First-principles data

Formula, Case, Method, Remark, Result
amorphous InGaZnO4 of low density (4.75 g/cm³), "In atom (neighbours O at 2.05, 2.10, 2.13, 2.13 and 2.25 Å; nearest metal Ga at 2.86 Å; 2.65 Å from the defect) at interstitial H (charge +1; as a hydroxyl; nearest metals In at 2.5 Å, In at 2.6 Å, In at 2.7 Å, Zn at 2.9 Å and Ga at 3.2 Å)", HSE06 ΔSCF on r²SCAN geometries, "not checked against measurements; a learned potential made the glass; without the cell's charged background, about 0.2 eV higher per unit of positive charge", "EB(In 3d) − ⟨EB(In 3d, defect-free film)⟩ 0.76 eV"
free pair of neutral scandium and platinum atoms, "collision treated classically, repulsive wall only, lowest state found, as a function of relative translational energy", scalar-relativistic CCSD(T), not checked against measurements, elastic momentum-transfer cross section Qm at 100 eV 4.15 Å²
(3 NH2 + 1 NH3) per 4 top Al atoms on AlN(0001), "tris(acetylacetonato)ruthenium adsorbed, 1.00 nm² surface unit cell", HSE06-D3(BJ)//r²SCAN+rVV10, not checked against measurements; crowded by its periodic images; the polar slab has an unscreened field, "energy of molecular adsorption, with negative values meaning bound -0.93 eV"
"isolated Mo atom on suspended defect-free single-layer 2H-MoS2, strained 2% biaxially in tension", at its adsorption site, r²SCAN+rVV10, -, "q_Bader(Mo) 0.93 e; Hirshfeld spin population of Mo, N↑ − N↓ 2.90 Bohr magnetons; total magnetisation 4 Bohr magnetons; nearest-neighbor Mo–S distance 2.27 angstrom; shortest Mo-Mo distance 2.77 angstrom"
aqueous etch step in which acid hydrolysis with H3O⁺ breaks the Si-N bond of Si(OH)2-NH in silicon nitride modeled as the ring cluster Si(OH)2NH(SiH2NH), "3 added explicit waters, c(etchant) = 1 mol/L, along the associative path", DLPNO-CCSD(T)/CBS//B3LYP-D4 plus ωB97M-V/SMD solvation, "this method missed its lab check; in ωB97M-V/SMD it lies below a neighboring minimum, so is no barrier from that side", ΔG(separated reactants → TS2) for Si–N bond cleavage with transfer of hydrogen at 25 °C -27.4 kJ mol⁻¹
the aqueous cleavage of the Ge-Si bond of Ge(OH)3-SiH3 (a cluster model of SiGe) by F⁻, "3 further explicit waters, etchant at 1 mol/L, associative path", LC-ωPBE-D3(BJ)/SMD//B3LYP-D4, this method missed its lab check, Gibbs free energy change from the separated reactants to the product complex at 25 °C 4.5 kJ mol⁻¹
(0001) surface of ruthenium with every fcc hollow occupied by one hydrogen atom, "Xe atom (no bond to the surface) of reacted XeF2 (split into Xe (with no bond to the surface), F (on Ru) and HF (with H from the slab, with no bond to the surface)), surface coverage 0.99 nm⁻²", r²SCAN ΔSCF on r²SCAN+rVV10 geometries, not checked against measurements; other products may be lower, "ΔBE(Xe 3d5/2) vs. Xe bonded to 2 F in gas-phase XeF2, after adding the work function Φ of the adsorbate-free surface -4.90 eV; initial-state contribution to ΔCEBE(Xe 3d5/2) w.r.t. Xe bonded to 2 F in an isolated XeF2 molecule, with the work function φ of the adsorbate-free slab added -3.58 eV; final-state (FS) term of the Xe 3d5/2 CLS (ref. Xe bound to 2 F in XeF2 gas, adsorbate-free surface WF added) -1.32 eV"
bond scission of adsorbed CH3CCH2 that gives CH3CCH* and H* on tungsten (110), -, harmonic transition-state theory on optB88-vdW//rev-vdW-DF2, the same calculation in rev-vdW-DF2 missed its lab check on barriers; the saddle is mainly another motion than the bond's breaking, "200 °C forward rate constant, log10(k/s⁻¹) 12.4; 300 °C forward rate constant, log10(k/s⁻¹) 12.5; 400 °C forward rate constant, log10(k/s⁻¹) 12.6; log10 of the reverse reaction rate per site in s⁻¹ at unit coverages and 300 °C 0.1"
MoO(OH) on Si-terminated Mo5Si3(110), -, RPBE//rev-vdW-DF2, the same calculation in rev-vdW-DF2 missed its lab check, "ΔEf (vs. Mo(s), H2O(g), H2(g)) -0.47 eV"
gas-phase protolysis MoH2Cp2 + HCl → MoHCp2Cl + H2, -, ωB97X-D3(BJ), -, entropy of reaction at 298 K and 1 bar -22.1 J/(mol K); zero-point energy correction to the reaction enthalpy -6.1 kJ mol⁻¹
amorphous Al2O3 on amorphous InGaZn4O7, O atom (bonded to 3 Al at 1.80 to 1.90 Å; 1.9 Å from the defect's centre; 3.8 Å into the amorphous Al2O3 from the interface) at an O vacancy (charge +2; 5.1 Å into the amorphous Al2O3 from the interface) in a stack, HSE06 ΔSCF, atoms' shifts narrowly missed their lab check; one small model of the interface; includes a wider rearrangement of the stack, "EB(O 1s, with defect) − EB(O 1s, same atom without defect) 2.04 eV"
single Sn atom on freestanding pristine monolayer GaSe, -, r²SCAN+rVV10, this method missed its lab check; may not be converged, "ETS (through-sheet penetration, free atom = 0) 0.52 eV; energy change on moving one Sn atom from the bulk to the transition state for crossing the sheet 3.91 eV"